Simulation summary

AgCo2Sn4(10-11) surface (space group R-3m), 10.7 Å thick film by BEEF-vdW => WF 4.51 eV
Hf6PdAs2 (space group P31m), Ta substituting for Hf (4-fold site), 1 in 18 by PBEsol => energy of substitution 0.55 eV
Tl2Pd3Se4 (space group Fmmm), In substituting for Tl, 1 in 8 by PET-OMat-S (machine-learned potential) => energy of substitution 0.36 eV
TiTaWMo (space group F-43m) by r2SCAN => electronic density of states near the Fermi level (within about 0.4 eV) 1.162 states/eV per atom
In2Pd2Sc(10-10) surface (space group P-3m1), 11.8 Å thick film by BEEF-vdW => electronic density of states near the Fermi level (within about 0.2 eV) 0.597 states/eV per atom
orthorhombic CsMnO4(001) surface (space group Pnma), 11.9 Å thick film by PBEsol => E_vac − E_CBM 5.10 eV
Zr2Ge (space group P31m) by HISS => electronic density of states near the Fermi level (within about 0.4 eV) 0.434 states/eV per atom
hexagonal Br3La(0001) surface, 11.1 Å thick film by MACE-MPA-0+D3(BJ) (machine-learned potential) => γ_surf 0.46 J m-2
Sc5Ru4In (space group P4/mmm) by r2SCAN => mean atomic volume 17.5 Å^3/atom
AsGeLa2Ni2 (space group P-6m2), cerium incorporated on the lanthanum sublattice, 1 out of 8 by r2SCAN => unit cell dimension a 4.153 angstrom, unit cell dimension c 8.300 angstrom, mean dopant-site bond length (CN = 12) 3.135 angstrom, change in average atomic volume -1.184 %
Au3CuIn2Sn3(11-20) surface (space group P3m1), 9.2 Å thick film by PBEsol (remark: doubtful) => electronic density of states near the Fermi level (within about 0.2 eV) 0.326 states/eV per atom
Cr3Si-type PtTi3 by r2SCAN => electronic density of states near the Fermi level (within about 0.4 eV) 1.159 states/eV per atom
Al11N12Na (space group P1), intermediate pair by r2SCAN (remark: doubtful) => calculated largest energy gap near the Fermi level 3.372 eV, calculated highest occupied to lowest unoccupied eigenvalue gap 0.209 eV
Ir2ZnZr(110) surface (space group Fm-3m), 8.9 Å thick film by HSE06 => calculated energy gap 0.00 eV
BaGePRh2, thin film exposing the (100) face, ca. 8 Å thick by HISS => electronic density of states near the Fermi level (within about 0.2 eV) 0.333 states/eV per atom
Ag2Al(001) surface (space group C2/c), 11.5 Å thick film by PBEsol => γ_surf 0.98 J m-2
At2Pb (space group P63mc) by HSE06 => calculated energy gap 2.11 eV
H8SeSr8Te3 (space group C2/m) by PET-OMat-S (machine-learned potential) => bulk modulus K 35 GPa
AcBiNa2Se4 (space group P2/m), neutral sodium-on-bismuth antisite defect, 32 atoms/cell by r2SCAN+D3(BJ)-ATM => highest spin magnetic moment among all atomic sites 0.000 μ_B
AlMg2NaS4(100) surface (space group I-42m), 15.0 Å thick film by PBEsol => calculated energy gap 2.20 eV
Pt6Zn5Zr (space group C2/m), neutral zirconium-on-platinum antisite defect (next to 4 Pt, 7 Zn and 1 Zr), 36-atom cell, chemical potentials of the pure elements by r2SCAN+SOC (remark: doubtful: it includes the strain energy of another functional's geometry) => energy of formation 0.92 eV
MoW5Si2 (space group P-4m2) by PBEsol => E_f -0.15 eV atom⁻¹
CuLi5O4, thin film exposing the (100) face, ca. 10 Å thick, in the ordered crystal's own setting, outermost Li sites occupied by Na by HSE06 => calculated energy gap 2.10 eV
Cs2S4Sn2Sr(100) surface (space group C2/m), 7.9 Å thick film by HSE06 => nearest-neighbor distance averaged over all atoms 2.853 angstrom, film thickness (nucleus to nucleus) 6.039 angstrom, separation of the closest pair of atoms 2.560 angstrom
KSe3Tl(110) surface (space group Cmc21), 18.0 Å thick film by TASK => calculated energy gap 1.34 eV
Be12Pd (space group I4/mmm), cadmium incorporated on the palladium sublattice, 1 out of 4 by r2SCAN+rVV10 (remark: doubtful: it includes the strain energy of another functional's geometry) => energy of substitution 3.32 eV
CaGa2Ni2 (space group P4/nmm) by mBEEF (remark: doubtful: it includes the strain energy of another functional's geometry) => E_f -0.50 eV atom⁻¹
CLaMo2Si2 (space group P4/mmm), tin incorporated on the silicon sublattice, 1 out of 8 by r2SCAN+SOC => electronic density of states near the Fermi level (within about 0.4 eV) 0.481 states/eV per atom
N3Sc2Y(100) surface (space group P21/m), 5.6 Å thick film by mTASK => E_vac − E_VBM 1.98 eV
AlGa5In2P8 (space group P3m1) by HSE06 => calculated largest energy gap near the Fermi level 1.555 eV, calculated highest occupied to lowest unoccupied eigenvalue gap 1.555 eV
CHf2Ru6 (space group Fm-3m), neutral hafnium-site vacancy, 36-atom cell, chemical potentials of the pure elements by TM (remark: doubtful: it includes the strain energy of another functional's geometry) => energy of formation 6.54 eV
Ag2Cu2In (space group R-3m) by r2SCAN+D3(BJ)-ATM (remark: doubtful: it includes the strain energy of another functional's geometry) => E_f 0.19 eV atom⁻¹